Simulation summary

| Crystal | System | Theory | Remark | Result |
|---|---|---|---|---|
| reaction 1/2 [Cu(Me-amd)]2(g) → Cu(s) + CH3CHNCH3(g) + HCN(g) + 1/2 H2(g) | Me-amd: N,N'-dimethylacetamidinate | RPBE//rev-vdW-DF2 | this method missed its lab check, putting depositions too far uphill | free energy of reaction, ΔGr, at 200 °C and a partial pressure of 1 bar for each gas -0.77 eV; free energy of reaction, ΔGr, at 300 °C and a partial pressure of 1 bar for each gas -1.09 eV; free energy of reaction, ΔGr, at 400 °C and a partial pressure of 1 bar for each gas -1.40 eV |
| the reaction Co(Me-amd)2(g) → Co(s) + 2 CH3NCNCH3(g) + C2H4(g) + H2(g) | Me-amd: N,N'-dimethylacetamidinate | r²SCAN+rVV10//rev-vdW-DF2 | this method missed its lab check, putting depositions too far uphill | free energy of reaction, ΔGr, at 200 °C and a partial pressure of 1 bar for each gas 0.29 eV; free energy of reaction, ΔGr, at 300 °C and a partial pressure of 1 bar for each gas -0.16 eV |